Computed values

compound; case; method; remark; electronic reaction energy [eV]; reaction free energy with each gas at 1 bar (200 °C) [eV]; reaction free energy with each gas at 1 bar (300 °C) [eV]; reaction free energy with each gas at 1 bar (400 °C) [eV]
the reaction Mo(CH2CHCHCH2)3(g) + 3/2 NH3(g) → Mo(s) + 21/4 C2H4(g) + 3/2 HCN(g); -; r2SCAN+rVV10//rev-vdW-DF2; this method missed its lab check, putting depositions too far uphill; 3.64; -0.33; -1.08; -1.81
the reaction Ru(dmpd)2(g) + 3/2 (CH3)3CNH2(g) → Ru(s) + 37/4 C2H4(g) + 3/2 HCN(g); dmpd: 2,4-dimethylpentadienyl; RPBE//rev-vdW-DF2; this method missed its lab check, putting depositions too far uphill; 6.01; -1.39; -2.77; -4.13